tetragonal GaRhNiLaSb in P4/nmm; DFT (r2SCAN); 5s-projected local density of states at the Fermi level per eV per antimony atom 0.036; 5p-projected local density of states at the Fermi level per eV per antimony atom 0.32
rhombohedral FeMn3O8 in R-3m; r2SCAN+U+rVV10; average Bader charge of Mn 2.00 e; average Bader charge of Fe 1.83 e; average Bader charge of O -0.98 e
Y4SeS5 in Immm; r2SCAN+rVV10; ratio of bulk to shear moduli (K/G) 2.02; longitudinal sound velocity 5.63 km/s; transverse sound velocity 3.08 km/s; average speed of sound 3.43 km/s; Debye temperature 352 K; minimum lattice thermal conductivity κ_min 0.78 W/m·K
rhombohedral CrCl3·6H2O in R-3c; r2SCAN+U+rVV10; ΔE_hull 0.0 meV/atom; crystallographic density D_x 1.89 g/cm³; vs experiment: density = 1.79 g/cm³ ([Cr(H2O)6]Cl3 isomer)
rhombohedral Ir3La8Te4Se in R-3m; r2SCAN+rVV10; magnetic moment 0.04 μ_B/atom
cubic FeNa4I6F in F-43m; hybrid DFT (HSE06); largest unsigned sphere-projected magnetic moment among iron sites 4.01 Bohr magnetons
tetragonal Au3Mn in P4/mmm; DFT (r2SCAN); ε_2^inter(3 eV) 9.1; ε_2^inter(5 eV) 6.3
tetragonal Cu2AgLaF8 in I-4; r2SCAN+U; atomic volume 13.9 Å³/atom
CrRu3Si2 in P4/mmm; DFT (r2SCAN); average QTAIM atomic volume of Cr 10.1 Å³; average QTAIM atomic volume of Ru 15.8 Å³; average QTAIM atomic volume of Si 9.4 Å³
trigonal TaGa5La3O14 in P321; DFT (r2SCAN); L* 34; CIE a* -1; CIELAB b* -7; CIELAB chroma 7
Cs2HgCl4 in Pnma; r2SCAN+rVV10; crystallographic density D_x 4.19 g/cm³
orthorhombic FeSr2Ge2O7 in P21212; hybrid DFT (HSE06); theoretical band-gap energy 2.02 eV
tetragonal ZnMg30CaO32 in P4/mmm; DFT (r2SCAN); in-plane (ab) electron effective mass 0.38 m_0; effective electron mass in the c direction 0.37 m_0
orthorhombic Sn5Rh3Tb2 in Cmc21; DFT (r2SCAN) (remark: 4f levels left out); theoretical band-gap energy 0.00 eV
monoclinic MnFe2P3O12 in C2/c; r2SCAN+U; ΔE_hull 50 meV/atom; crystallographic density D_x 3.50 g/cm³
BaMoCoP2 in I-4m2; DFT (r2SCAN); magnitude of the Mo quadrupole coupling constant 2.31 MHz; highest-frequency Mo NQR line 0.692 MHz; cobalt electric field gradient (V_zz) 4.76 ×10²¹ V/m²; quadrupole asymmetry parameter for cobalt 0.06; magnitude of the Co quadrupole coupling constant 48.3 MHz; highest-frequency Co NQR line 10.3 MHz
tetragonal Ti5Ba4KO14F in P4/mmm; DFT (r2SCAN); valence-band separation E_v1 − E_v2 0.01 eV
rhombohedral PbNa3K2 in R-3m; DFT (r2SCAN); bare conduction-electron plasma energy E_p 2.95 eV; lowest bare plasma energy over all polarisations 2.16 eV; position of the lowest plasmon resonance 5.53 eV; onset of interband transitions 0.37 eV; plasmonic FOM (−Re ε/Im ε) at 633 nm 0.75; solar absorptance at zero transmittance 40 %
monoclinic PaSm2K2Se6 in C2/m; r2SCAN+rVV10; nearest-neighbour bond length d(Pa–Se) 2.87 angstrom; nearest-neighbour bond length d(Sm–Se) 2.92 angstrom; nearest-neighbour bond length d(K–Se) 3.30 angstrom
hexagonal Zn3Pd2Y3 in P-62m; DFT (r2SCAN); zinc electric field gradient (V_zz) 4.43 ×10²¹ V/m²; quadrupole asymmetry parameter for zinc 0.83; magnitude of the Zn quadrupole coupling constant 13.1 MHz; highest-frequency Zn NQR line 3.55 MHz
cubic Ta3Ti in Fm-3m; DFT (r2SCAN); Fermi-level DOS including spin-orbit effects 1.38 per eV per atom; atomization energy per atom with SOC 6.75 eV atom⁻¹
tetragonal Ir3YP in I4mm; DFT (r2SCAN); bulk modulus B 225 GPa
orthorhombic SnAgLi2F8 in Cmmm; hybrid DFT (HSE06); theoretical band-gap energy 3.06 eV
NASICON-type Zr2Na4Ge3O12; DFT (r2SCAN); conduction-band effective mass 0.50 m_0